crystal & space group & system & functional & remark & result \\
\hline
K$_{2}$Hg$_{2}$BiSb & P$\bar{6}$m2, #187 & Ag at the Hg position (Ag$_\text{Hg}$) (next to 3 Sb), 1/8 substitution & DFT-PBE & doubtful & net spin moment of the cell 0.000 μB; largest spin moment on one atom 0.000 μB \\
Al$_{2}$B$_{4}$PN$_{5}$ & C222, #21 & neutral Li in an interstitial position (Li$_\text{i}$), 24-atom supercell, referenced to the pure elements & DFT-r2SCAN & doubtful: it includes the strain energy of another functional's geometry & formation energy 3.7 eV \\
BaSrCoNiO$_{5}$ & Pmmm, #47 & - & WC & - & volume 12 Å³/atom \\
ordered Sc$_{0.5}$In$_{0.5}$N & C2/m, #12 & neutral Sc vacancy (V$_\text{Sc}$), calculated in a cell of 32 atoms & DFT-PBEsol & - & mean outward shift of the defect site's first shell of neighbours 0.185 Å; largest shift of a host atom 0.215 Å \\
GeSi$_{3}$C$_{3}$Sn & P3m1, #156 & Al at the Ge position (Al$_\text{Ge}$), 1/4 substitution & DFT-r2SCAN & - & lattice constant a 3.350 Å; lattice constant c 11.55 Å; mean distance from the doped site to its 4 nearest neighbours 2.317 Å; change in volume per atom -0.344 % \\
W$_{3}$MoS$_{2}$Te$_{6}$ & Pm, #6 & - & rev-vdW-DF2 & - & density of states within about 0.4 eV of the Fermi level 0.312 states/eV per atom \\
VNbO$_{4}$ & I$\bar{4}$m2, #119 & - & DFT-PBEsol & - & density of states within about 0.2 eV of the Fermi level 0.545 states/eV per atom; spin polarisation near the Fermi level 89.70 %; largest spin moment on one atom 1.676 μB \\
ordered Ga$_{0.5}$Al$_{0.5}$N(11$\bar{2}$0) & P3m1, #156 & 4.7-Å-thick slab & HSE06@PBE & - & electron affinity 3.5 eV \\